r2SCAN+rVV10 predicts that ScBr4 (C2/m) has an occupation n_3d per Sc atom of 1.5, an occupation n_4p per Br atom of 5.3 and an occupied Br 4p band centre relative to the VBM of -1.92 eV. DFT-r2SCAN gives CuMg2GaS4 (I-42m) a ΔHf of -1.2 eV per atom. DFT-r2SCAN gives TlCu4Gd (F-43m) an average volume per atom of 16 Å³ per atom. r2SCAN with spin–orbit coupling predicts that LuRa2SbO6 (Fm-3m) has a VB spin splitting of 0.00 meV, a valence-band spin-splitting strength αv of 0.00 eV Å, an energy separation of the spin-split conduction bands of 0.00 meV and a conduction-band spin-splitting coefficient α of 0.00 eV Å. DFT-HSE06 predicts that RhSr2Rb3O6 (C2/m) has a calculated energy gap of 1.6 eV. DFT-HSE06 gives ThCs2I2Br4 (I4/mmm) a calculated energy gap of 4.5 eV. DFT-r2SCAN predicts that AuCuLaSi2 (I-4m2) has a plasma energy ħω_p of 4.61 eV, a root-mean-square Fermi velocity of 7.49 ×10⁵ m/s, an electrical resistivity times electron MFP of 17.9 ×10⁻¹⁶ Ω m², an ωp,min of 4.42 eV, a maximum Drude plasma frequency of 4.71 eV and a ρλ product along the best axis of 17.0 ×10⁻¹⁶ Ω m². DFT-r2SCAN predicts that Ni8Ge2As (C2/m) has a shortest Ni–As distance of 2.32 Å and a shortest Ni–Ge distance of 2.32 Å.